With DFT (r2SCAN), we obtain for HgSc2O4 [Fd-3m] a mean electron effective mass of 0.30 electron masses.
Calculations on Sr4AlSi7 [R3] with DFT (r2SCAN) yield a formation energy of -0.41 eV per atom.
Calculations on RbNa2O(OH) [I4mm] with DFT (r2SCAN) yield a calculated band gap of 2.90 eV.
With DFT (r2SCAN), we obtain for PbGeTe2 [R3m] (temperature: 300, doping: 19) a conductivity mass with 10¹⁹ electrons per cm³ at 300 K of 0.27 mₑ, a complexity factor with 10¹⁹ electrons per cm³ at 300 K of 7.1, a peak power factor with electrons at 300 K for 10 fs along the best axis of 51.1 μW/(cm K²), a conductivity mass with 10¹⁹ holes per cm³ at 300 K of 0.30 mₑ, a complexity factor with 10¹⁹ holes per cm³ at 300 K of 12.7 and a peak power factor with holes at 300 K for 10 fs along the best axis of 34.7 μW/(cm K²).
With r2SCAN+rVV10, we obtain for CsRb2Au3As2 [R-3m] a density of 7.26 g/cm³, an energy above competing phases of -15 meV/atom and a cohesive energy of 3.08 eV/atom.
Calculations on TiNb2Ga [P42/mmc] with DFT (r2SCAN) yield a net magnetic moment of 0.00 μB per atom.
Calculations on MoP [P-6m2] with DFT (r2SCAN) yield a density of 7.31 g/cm³, a cohesive energy of 5.22 eV/atom and a states at Fermi level of 0.369 per eV per atom. When MoP (P-6m2) is measured, the density is 7.34 g/cm³.
With hybrid DFT (HSE06), we obtain for Sn3F8 [P21/c] a calculated band gap of 4.50 eV.
With DFT (r2SCAN), we obtain for LiNiH2 [P4/mmm] a phonon-limited resistivity at 300 K along the best direction of 4.43 μΩ cm, a ratio of the highest to the lowest resistivity by direction of 3.50, a phonon-limited resistivity at 77 K by Ziman's formula in r2SCAN of 0.22 μΩ cm, a rise of the phonon-limited resistivity with temperature at 300 K in r2SCAN of 0.556 % per K, a Drude lifetime of the electrons at 300 K in r2SCAN of 24.5 fs and a plasma energy in r2SCAN of 5.86 eV.
Calculations on SrHfO3 [Pnma] (temperature: 300) with Boltzmann equation in PET-MAD, on a structure that the potential relaxed and DFT didn't yield a mean lattice thermal conductivity at 300 K by the Boltzmann equation in a learned potential of 4.31 W/(m K), a lattice thermal conductivity in its best direction at 300 K by the Boltzmann equation in a learned potential of 4.60 W/(m K), a lattice thermal conductivity in its worst direction at 300 K by the Boltzmann equation in a learned potential of 3.92 W/(m K), a ratio of the best direction's lattice thermal conductivity to the worst's at 300 K by the Boltzmann equation in a learned potential of 1.17, a mean lattice thermal conductivity with one isotope of each element at 300 K by the Boltzmann equation in a learned potential of 4.32 W/(m K) and a mean width of the phonons, as a share of their frequency, at 300 K by the Boltzmann equation in a learned potential of 2.6 %. Experimentally, SrHfO3 (Pnma) has a thermal conductivity of 5.2 W/(m K) (orthorhombic perovskite, polycrystal, 298 K, corrected to full density).
Calculations on ZnBe2F6 [C2] with DFT (r2SCAN) yield a net magnetic moment of 0.00 μB per atom.
Calculations on beta-WP2 with DFT (r2SCAN) yield a resistivity at 300 K of 33.9 μΩ cm.
With DFT (r2SCAN), we obtain for Rb2VOF5 [I4mm] a net magnetic moment of 0.00 μB per atom.
With DFT (r2SCAN), we obtain for K2PtSe2 [Immm] (temperature: 300) a lattice thermal conductivity in its best direction at 300 K by the Boltzmann equation in r2SCAN of 5.61 W/(m K), a lattice thermal conductivity in r2SCAN at 300 K in the worst direction of 1.33 W/(m K), a ratio of the lattice thermal conductivity in r2SCAN at 300 K in the best direction to that in the worst of 4.2, a mean lattice thermal conductivity with one isotope of each element at 300 K by the Boltzmann equation in r2SCAN of 2.82 W/(m K), a mean width of the phonons, as a share of their frequency, in r2SCAN at 300 K of 2.5 % and a share of the lattice thermal conductivity that is tunnelling between modes at 300 K by the Boltzmann equation in r2SCAN of 3 %.
Calculations on Na3AlF6 [P21/c] with DFT (r2SCAN) yield a static dielectric constant of 6.1. Experimentally, it has a static permittivity of 8.13 (cryolite).
Calculations on Cu2ZnAl [Fm-3m] with DFT-PBE yield a calculated band gap of 0.00 eV.
With DFT (r2SCAN), we obtain for Ra2TiO4 [Pna21] a volume of 18.9 Å³ per atom.
Calculations on MgGa2O4 [R-3m] with hybrid DFT (HSE06) yield a formation energy of -2.15 eV per atom.
With DFT (r2SCAN), we obtain for Tc5ZnGa3Si6 [Cm] (remark: without LO-TO splitting) a highest zone-center phonon frequency of 450 cm⁻¹.
Calculations on Pr2Pt2Te [R-3m] with r2SCAN+rVV10 yield a volume of 27.2 Å³ per atom.
With r2SCAN+rVV10, we obtain for Cu4TiS4 [I-42m] a volume of 16.9 Å³ per atom.
With DFT (r2SCAN), we obtain for RbBF4 [P213] (no spin) a density of 2.83 g/cm³ and a cohesive energy of 4.97 eV/atom.
Calculations on LaIrGa [I41md] with DFT-PBEsol yield a logarithmic mean energy of the phonons that couple of 7.6 meV, a London penetration depth without defects of 84 nm, a coherence length without defects of 89 nm, a spread of the superconducting gap over the Fermi surface of 44 % and a product of λ and the phonons' mean square energy of 78 meV².
With DFT (r2SCAN), we obtain for SrNd3ON3 [P4/mmm] (temperature: 600, doping: 20) (remark: 4f levels left out) a two-signed Seebeck coefficient at 600 K of 0 μV/K and a ratio of the best axis's power factor to that of a mix of grains, with holes of 1.30.
Calculations on CaPb4Er4S11 [C2/m] (temperature: 300) with DFT (r2SCAN) yield a lattice thermal conductivity in its best direction at 300 K by the Boltzmann equation in r2SCAN of 1.87 W/(m K), a mean lattice thermal conductivity with one isotope of each element at 300 K by the Boltzmann equation in r2SCAN of 1.15 W/(m K), a share of the heat-carrying phonons' scattering that is by four-phonon collisions at 300 K by the Boltzmann equation in r2SCAN of 15 % and a free path beyond which half of the heat is carried at 300 K by the Boltzmann equation in r2SCAN of 9.9 nm.
With DFT (r2SCAN), we obtain for K2Be2TeS4 [C2/m] an electronic permittivity of 5.17, a lowest optical vibration at Γ of 82 cm⁻¹ and a highest vibration at Γ, with the longitudinal shift of 601 cm⁻¹.
Calculations on LiLa4AgO8 [Cmmm] with DD-r2SCANH with spin-orbit coupling yield a calculated band gap of 2.75 eV.
With a learned potential, which relaxed it where DFT didn't, we obtain for SrLaNi4SiP3 [P4mm] a volume, as a learned potential alone relaxes it of 15.48 Å³ per atom, a formation energy, as a learned potential alone relaxes it of -0.899 eV per atom and an energy above rivals, as a learned potential alone relaxes it of 57 meV per atom.
With DFT (r2SCAN), we obtain for KHfSe2 [R-3m] a volume of 25.0 Å³ per atom.
Calculations on ThHfSn [P4/nmm] with DFT (r2SCAN) yield a net magnetic moment of 0.00 μB per atom.
Calculations on Sc2Se3 [Immm] with DFT (r2SCAN) yield a density of 4.43 g/cm³, an energy above competing phases of 27 meV/atom and a cohesive energy of 5.07 eV/atom. As measured, Sc2Se3 (Fddd) has a cohesive energy of 4.91 eV per atom (heats of formation). As measured, Sc2Se3 (Sc2S3 type, orthorhombic, Fddd) has a density of 4.55 g/cm³ (298 K).
With DFT (r2SCAN), we obtain for BaSn2 [P-3m1] a plasmonic quality −ε1/ε2 at 532 nm of 0.00, a reflectance at 532 nm of 49 %, a transmittance of daylight through a film 10 nm thick of 21 % and a contrast of the reflectance between polarisations at 532 nm of 13 points.